Crystal; Space group; Method; Result
tetragonal Ir12VHf3; P4/mmm; r2SCAN meta-GGA; "ε″ (interband, 3 eV) 18; ε″ (interband, 5 eV) 14"
tetragonal Au2AgCu2; P4/mbm; r2SCAN meta-GGA; "ε″ (interband, 3 eV) 7.8; ε″ (interband, 5 eV) 4.3"
Pd5Au6Zn; Cmmm; r2SCAN meta-GGA; "ε″ (interband, 3 eV) 11; ε″ (interband, 5 eV) 5.0"
Sr3Ni2; Cmmm; r2SCAN meta-GGA; "ε″ (interband, 0.5 eV) 38; ε″ (interband, 0.75 eV) 34; ε″ (interband, 1 eV) 26; ε″ (interband, 1.25 eV) 16; ε″ (interband, 1.5 eV) 14; ε″ (interband, 2 eV) 13"
hexagonal Zn6Ac2Si3; P-62m; r2SCAN meta-GGA; "ε″ (interband, 0.5 eV) 20; ε″ (interband, 0.75 eV) 27; ε″ (interband, 1 eV) 30; ε″ (interband, 1.25 eV) 28; ε″ (interband, 1.5 eV) 34; ε″ (interband, 2 eV) 34"
orthorhombic NbZrAs; Pnma; r2SCAN meta-GGA; "ε″ (interband, 3 eV) 14; ε″ (interband, 5 eV) 10"
tetragonal Al3PdSc4; P4/mmm; r2SCAN meta-GGA; "ε″ (interband, 0.5 eV) 21; ε″ (interband, 0.75 eV) 35; ε″ (interband, 1 eV) 30; ε″ (interband, 1.25 eV) 30; ε″ (interband, 1.5 eV) 28; ε″ (interband, 2 eV) 23"
tetragonal AuNi3Hf2; P4mm; r2SCAN meta-GGA; "ε″ (interband, 0.5 eV) 35; ε″ (interband, 0.75 eV) 25; ε″ (interband, 1 eV) 15; ε″ (interband, 1.25 eV) 12; ε″ (interband, 1.5 eV) 10; ε″ (interband, 2 eV) 12"
monoclinic BiGaBa2As; P21/m; r²SCAN+rVV10; "ε″ (interband, 3 eV) 9.3; ε″ (interband, 5 eV) 7.1"
Hf3Pt12Au; P4/mmm; r2SCAN meta-GGA; "ε″ (interband, 3 eV) 19; ε″ (interband, 5 eV) 9.7"
CaIr6Si4; P-6m2; r2SCAN meta-GGA; "ε″ (interband, 0.5 eV) 37; ε″ (interband, 0.75 eV) 30; ε″ (interband, 1 eV) 21; ε″ (interband, 1.25 eV) 24; ε″ (interband, 1.5 eV) 26; ε″ (interband, 2 eV) 23"
cubic AlAu2Hf3; Fd-3m; r2SCAN meta-GGA; "ε″ (interband, 3 eV) 9.4; ε″ (interband, 5 eV) 9.6"
MgAg4Ga3; C2/m; r2SCAN meta-GGA; "ε″ (interband, 0.5 eV) 105; ε″ (interband, 0.75 eV) 55; ε″ (interband, 1 eV) 37; ε″ (interband, 1.25 eV) 31; ε″ (interband, 1.5 eV) 17; ε″ (interband, 2 eV) 12"
rhombohedral Sn2Au; R-3m; r2SCAN meta-GGA; "ε″ (interband, 3 eV) 12; ε″ (interband, 5 eV) 4.2"
monoclinic AlCoSi; P21/m; r2SCAN meta-GGA; "ε″ (interband, 3 eV) 13; ε″ (interband, 5 eV) 12"
monoclinic Ga3IrY; P21/m; r2SCAN meta-GGA; "ε″ (interband, 3 eV) 13; ε″ (interband, 5 eV) 8.3"
rhombohedral Pt8RhLa3; R-3m; r2SCAN meta-GGA; "ε″ (interband, 3 eV) 16; ε″ (interband, 5 eV) 8.2"
orthorhombic Al9Ir3Zr2; Cmcm; r2SCAN meta-GGA; "ε″ (interband, 0.5 eV) 15; ε″ (interband, 0.75 eV) 15; ε″ (interband, 1 eV) 18; ε″ (interband, 1.25 eV) 25; ε″ (interband, 1.5 eV) 25; ε″ (interband, 2 eV) 28"
orthorhombic PtYGeSi; Cmcm; r2SCAN meta-GGA; "ε″ (interband, 0.5 eV) 49; ε″ (interband, 0.75 eV) 41; ε″ (interband, 1 eV) 33; ε″ (interband, 1.25 eV) 22; ε″ (interband, 1.5 eV) 17; ε″ (interband, 2 eV) 15"
orthorhombic Mo5W6Zr; Immm; r2SCAN meta-GGA; "ε″ (interband, 0.5 eV) 87; ε″ (interband, 0.75 eV) 38; ε″ (interband, 1 eV) 34; ε″ (interband, 1.25 eV) 33; ε″ (interband, 1.5 eV) 31; ε″ (interband, 2 eV) 25"
orthorhombic SnZn5Ir6; Immm; r2SCAN meta-GGA; "ε″ (interband, 0.5 eV) 43; ε″ (interband, 0.75 eV) 19; ε″ (interband, 1 eV) 11; ε″ (interband, 1.25 eV) 7.9; ε″ (interband, 1.5 eV) 7.0; ε″ (interband, 2 eV) 12"
Pt2GeSi2; P21/m; r2SCAN meta-GGA; "ε″ (interband, 0.5 eV) 40; ε″ (interband, 0.75 eV) 34; ε″ (interband, 1 eV) 35; ε″ (interband, 1.25 eV) 30; ε″ (interband, 1.5 eV) 24; ε″ (interband, 2 eV) 19"
hexagonal Zn4PdHf; P6/mmm; r2SCAN meta-GGA; "ε″ (interband, 0.5 eV) 59; ε″ (interband, 0.75 eV) 67; ε″ (interband, 1 eV) 40; ε″ (interband, 1.25 eV) 22; ε″ (interband, 1.5 eV) 15; ε″ (interband, 2 eV) 16"
monoclinic GaAg2Ca2; C2/m; r2SCAN meta-GGA; "ε″ (interband, 0.5 eV) 93; ε″ (interband, 0.75 eV) 52; ε″ (interband, 1 eV) 33; ε″ (interband, 1.25 eV) 21; ε″ (interband, 1.5 eV) 17; ε″ (interband, 2 eV) 13"
rhombohedral Pd6La2BSb; R-3m; r2SCAN meta-GGA; "ε″ (interband, 0.5 eV) 56; ε″ (interband, 0.75 eV) 30; ε″ (interband, 1 eV) 29; ε″ (interband, 1.25 eV) 26; ε″ (interband, 1.5 eV) 18; ε″ (interband, 2 eV) 17"
tetragonal WVTi; P4/nmm; r2SCAN meta-GGA; "ε″ (interband, 0.5 eV) 73; ε″ (interband, 0.75 eV) 53; ε″ (interband, 1 eV) 39; ε″ (interband, 1.25 eV) 39; ε″ (interband, 1.5 eV) 31; ε″ (interband, 2 eV) 22"
orthorhombic Pt4Ca3Si4; Immm; r2SCAN meta-GGA; "ε″ (interband, 0.5 eV) 81; ε″ (interband, 0.75 eV) 45; ε″ (interband, 1 eV) 29; ε″ (interband, 1.25 eV) 22; ε″ (interband, 1.5 eV) 20; ε″ (interband, 2 eV) 12"
Ti4Mn3Ru; Pmmm; r2SCAN meta-GGA; "ε″ (interband, 3 eV) 21; ε″ (interband, 5 eV) 12"
tetragonal NiYBaO4; I4mm; r²SCAN+U; "ε″ (interband, 3 eV) 1.3; ε″ (interband, 5 eV) 1.6"
Sc2TaWC4; P2/m; r2SCAN meta-GGA; "ε″ (interband, 3 eV) 10; ε″ (interband, 5 eV) 11"
orthorhombic Al2Au3; Pnma; r2SCAN meta-GGA; "ε″ (interband, 3 eV) 11; ε″ (interband, 5 eV) 4.7"
La3PdPt2In3; P-62m; r2SCAN meta-GGA; "ε″ (interband, 3 eV) 11; ε″ (interband, 5 eV) 7.8"